DFT results

With PBEsol on r2SCAN geometries, we obtain for a germanium atom occupying a tungsten lattice site in hexagonal WC (tungsten carbide) [P-6m2] (chemical-potential range limited by precipitation of the pure elements or by vacancies forming spontaneously, without other compounds as competing phases) (remark: not checked against measurements) a defect formation energy of dissolved Ge, W-rich chemical potentials, bulk Ge reference of 5.39 eV and a defect formation energy of dissolved Ge, C-rich chemical potentials, bulk Ge reference of 4.90 eV.
With r2SCAN, we obtain for tantalum interstitial at the 90° Shockley partial in cubic Si [Fd-3m] (Burgers vector 1/6⟨112⟩, line along ⟨110⟩, glide plane (111), core structure: glide set, with the single-period reconstruction, one defect per 15.4 Å of line) (remark: not checked against measurements) a charge transition level ε(+1/0) at the dislocation core, relative to the bulk VBM of 0.33 eV, a bulk defect level (+2/+1) above E$_v$ of 0.13 eV, a bulk defect level (+1/0) above E$_v$ of 0.27 eV and a bulk defect level (0/-1) above E$_v$ of 0.65 eV.
With rev-vdW-DF2, we obtain for the reaction Al(C2H5)(acac)* → Al(acac)* + C2H5* on Al/Cu-terminated η2-CuAl(001) (axes b < c < a) (acac: acetylacetonate) (remark: this method missed its lab check; the barrier may be too low, as DFT didn't follow the whole path; a much lower path may exist) a forward barrier E$_a$,fwd, referenced to the adsorbed reactant of 1.69 eV.
Calculations on an O atom (bonded to 3 In and 1 Ga; 2.84 Å from the defect) at an O vacancy holding two H (charge 0; as two H on metals; the missing O was bonded to 3 In and 1 Ga; nearest metals In at 2.1 Å, Ga at 2.2 Å, In at 2.4 Å, In at 2.4 Å and Ga at 3.7 Å) in non-crystalline In–Ga–Zn oxide with [In]:[Ga]:[Zn] = 3:2:1 with r2SCAN (remark: such values missed their lab check; a learned potential made the glass; the sign means little, as η is near 1) yield a ¹⁷O C_Q of -1.90 MHz and a quadrupole asymmetry parameter η of 0.95.
With PBEsol on r2SCAN geometries, we obtain for a chromium atom occupying a rhodium lattice site in cubic intermetallic RhAl [Pm-3m] (remark: not checked against measurements) a solution energy of Cr relative to bulk Cr and bulk Rh of 2.41 eV.
With r2SCAN ΔSCF on r2SCAN+rVV10 geometries, we obtain for a C atom (in CF; bonded to F, and to 2 Si and 2 Ti of the surface) of reacted CF2 (split into CF (on Si and Ti) and F (on Ti)) on clean C54-TiSi$_2$(001) slab (0.64 nm⁻² coverage) (remark: not checked against measurements; the thin slab distorts; the surface is metastable, as it has a lower form; other products may be lower) a XPS chemical shift of C 1s vs. C bonded to 2 F in CF$_2$(g) (adsorbate-free surface work function added) of -9.72 eV, a C 1s binding-energy shift excluding final-state relaxation, with the pre-adsorption surface work function added (reference: C bonded to 2 F in gas-phase CF$_2$) of -3.92 eV and a final-state (FS) term of the C 1s CLS (ref. C bound to 2 F in CF$_2$ gas, adsorbate-free surface WF added) of -5.80 eV.
With r2SCAN+rVV10, we obtain for the band of the in-plane vibration of H bonded to three Rh (the lower in wavenumber of 2 such; 2 modes per cell) at the reacting site after the step H2 → H* + H* (H2 dissociates at a bond to H) on pristine Rh(111) (computational cell 1.0 nm² in area) (remark: such values missed their lab check in r2SCAN+rVV10; the product may have lower forms) an intensity-weighted centroid of the harmonic frequencies of 743 cm⁻¹ and a harmonic frequency of the deuterated isotopologue (D replacing H) of 526 cm⁻¹.
With BEEF-vdW on rev-vdW-DF2 geometries, we obtain for an ordered monolayer of the sulfonic acid C18H38O3S (R-SO3H → RSO3* + H*, R = octadecyl, H* on a surface anion) on unfunctionalized MgO(100) (remark: not checked against measurements; a small difference, which magnifies errors) a reaction energy ΔE$_r$ per molecule inserted into the monolayer (from 3.25 to 3.79 molecules/nm², negative if downhill) of 0.0 eV and a reaction energy ΔE$_r$ per molecule inserted into the monolayer (from 3.79 to 4.55 molecules/nm², negative if downhill) of -3.8 eV.